crystal	space group	method	net spin moment [Bohr magnetons per atom]
PuSe	Fm$\bar{3}$m	rMS-RPBEl	2.9